Simulation summary

- ordered Sc0.75Al0.25N (R-3m): DFT-LDA (remark: doubtful: it includes the strain energy of another functional's geometry) ΔHf -2.09 eV per atom